Simulation summary

MnP-type NiSi in Pnma, (001) surface, 11.0 Å film
functional: DFT (LDA)
remark: doubtful: it includes the strain energy of another functional's geometry
specific surface energy: 2.27 J m-2

NaO in P63/mmc, S substituting for O, 1 in 16
functional: optB88-vdW
remark: doubtful: it includes the strain energy of another functional's geometry
ΔE_sub: 0.94 eV

VAgGa in P4/nmm, Ti substituting for V, 1 in 8
functional: DFT (r2SCAN)
cell parameter a: 3.139 Å
length of lattice vector c: 9.331 Å
mean dopant-site bond length (CN = 9): 2.650 Å
ΔV/V (per-atom volumes): 1.145 %

tetragonal CrRu5Si4 in P4/mmm, neutral Cr vacancy, 40-atom cell
functional: r2SCAN+rVV10
remark: not the ground state
spin polarisation of the electronic states near the Fermi level: 33.88 %
net spin magnetic moment per cell: 5.555 μB
highest spin moment of any atom: 2.388 μB

monoclinic MgZn3S2Se2 in Pm
functional: DFT (PBEsol)
D_calc: 4.254 g/cc
mean distance to the closest neighbouring atom: 2.375 Å
cell parameter a: 6.415 Å
b: 3.919 Å
length of lattice vector c: 6.872 Å
lattice angle β of the conventional cell: 90.20 degrees

clinopyroxene MgGeO3, substitutional B on the Ge site, 1 in 8
functional: MACE-MPA-0 (machine-learned potential)
ΔE_sub: -0.08 eV

hexagonal ordered In0.5Ga0.5S in P6_3mc, 2D sheet, 2 layers
functional: r2SCAN+D3(BJ)
cleavage energy Ecl: 0.28 J m-2

tetragonal Sr2AlBiO6 in I4/m, (100) face, 8.3 Å film
functional: DFT (r2SCAN)
specific surface energy: 1.27 J m-2

orthorhombic ordered Na0.75Li0.25O in Amm2
functional: hybrid DFT (HSE06)
D_calc: 2.083 g/cc
mean distance to the closest neighbouring atom: 1.822 Å
mean nearest-neighbour (NN) distance of lithium for a coordination number of 4: 2.013 Å
mean nearest-neighbour (NN) distance of sodium for a coordination number of 4: 2.256 Å

YMn2Si2 in I4/mmm, Ga substituting for Si, 10% Ga
functional: DFT (PBEsol)
cell parameter a: 3.852 Å
length of lattice vector c: 10.29 Å
mean dopant-site bond length (CN = 5): 2.427 Å
ΔV/V (per-atom volumes): 1.008 %

niggliite (PtSn), substitutional Fe on the Sn site, 1 in 16
functional: PET-OMat-S (machine-learned potential)
ΔE_sub: 1.84 eV

orthorhombic CaAuInGa in Cmc2_1
functional: PET-OMat-S (machine-learned potential)
V/N: 22.4 Å³ per atom

tetragonal ordered In0.25Ga0.75 in P4mm
functional: MS0
density of states within about 0.4 eV of the Fermi energy: 0.370 states/eV per atom

orthorhombic Y3Pt2Si3 in Cmcm, substitutional Al on the Si site (9-fold site), 1 in 18
functional: DFT (r2SCAN)
cell parameter a: 4.266 Å
b: 10.36 Å
length of lattice vector c: 14.24 Å
mean dopant-site bond length (CN = 2): 2.571 Å
ΔV/V (per-atom volumes): 0.460 %

monoclinic BaPdIn in C2/m
functional: DFT (PBEsol)
B0: 35 GPa

tetragonal Sr2MgIn7 in P-4m2, neutral Sr on the Mg site, 40-atom cell
functional: DFT (PBEsol)
density of states within about 0.4 eV of the Fermi energy: 0.343 states/eV per atom